First-principles data

Formula  Space group  Case  Theory  Remark  Result
tetragonal PtIn5  I4/mcm  (110)-oriented surface, 3.5 Å thick film  PBEsol  -  surface energy 0.70 J m-2
tetragonal MgTiTa  P4/nmm  (110)-oriented surface, 9.2 Å thick film  r²SCAN+SOC  -  near-Fermi-level density of states (DOS, window half-width ≈ 0.2 eV) 1.046 states/eV per atom
monoclinic Bi3InS6  Cm  I_S defect (site 3 of 6), 1-in-18 replacement  r²SCAN+D3(BJ)  -  lattice parameter a 6.877 Å; lattice constant b 3.995 Å; c 19.18 Å; ⟨d⟩ from the doped site to its 3 NNs 3.213 Å; ΔV/V (per-atom volumes) 4.005 %
monoclinic ordered Hf0.5Ti0.5O2  P2/c  -  PBEsol  doubtful: the cells may differ in a second way, such as a distortion that only some of them made, so their differences needn't come from the stated change  mean atomic volume 10.8 Å³ per atom
tetragonal ordered In0.4Al0.6P0.2As0.8  I-4m2  Sb_As defect (site 1 of 2), 1-in-12 replacement  HSE06  doubtful: it includes the strain energy of another functional's geometry  substitutional energy 0.71 eV
tetragonal Ti3CN2  P4/nmm  neutral V_N defect (site 2 of 2), pure-element reservoirs, 48-atom supercell  PET-MAD-S 1.6 (machine-learned potential)  -  energy of formation 2.95 eV
CaLa2Ag6  P6/mmm  (10-10) surface, 7.1 Å film  HSE06  doubtful  near-Fermi-level density of states (DOS, window half-width ≈ 0.2 eV) 0.625 states/eV per atom
Sc4Pt2Zn  R-3m  Zr substituting for Sc (11-fold site), 1 in 16  BEEF-vdW  -  substitutional energy 0.61 eV